DFT results

We ran r2SCAN on PtIrF₈ in No. 5 and found that its volume is 12.7 Å³ per atom. When CrB₃S₆ in No. 176 is calculated with r2SCAN, the largest atomic moment is 2.76 μB, the magnetisation is 0.00 T and the lead of parallel spins over the best other order is -7 meV per magnetic atom. We ran PBEsol on AcAu₂ in No. 141 and found that its volume is 26.1 Å³ per atom. When manganese(III) fluoride (MnF₃) in No. 182 (metal: Li) is calculated with r2SCAN, the reduction limit against Li is 3.88 V and the capacity for Li of the first step of reduction is 80 mAh/g. We ran r2SCAN+rVV10 on C₃Cl₆ in No. 8 and found that its net magnetic moment is 0.00 μB per atom. We ran r2SCAN on MgVH₄ in No. 123 and found that its volume is 7.3 Å³ per atom. When HfAuGa in No. 187 is calculated with r2SCAN, the shear modulus is 68 GPa and the Young's modulus is 177 GPa. When Na₂MgSi₅O₁₂ in No. 5 is calculated with r2SCAN, the computed band gap is 5.77 eV. When γ-InSe in R3m is calculated with HSE06, the band gap by HSE06 is 1.25 eV. As measured, it has a band gap of 1.32 eV (rhombohedral, indirect). We ran PBE on Cu₄NiSi₂S₇ in No. 5 and found that its density is 3.98 g/cm³, its energy above competing phases is 26 meV/atom, its cohesive energy is 3.96 eV/atom and its states at Fermi level is 0.42 per eV per atom. We ran r2SCAN+U+V on alpha-FeSO4 in Cmcm (element: Fe) and found that its mean U by linear response in r2SCAN is 7.18 eV and its mean V to the ligands by linear response in r2SCAN is 1.14 eV. We ran an optimally tuned hybrid (PBE-based, with a spin-orbit correction) on SrCdSiS₄ in No. 82 and found that its computed excess of the least direct gap over the band gap, by the optimally tuned hybrid is 0.08 eV.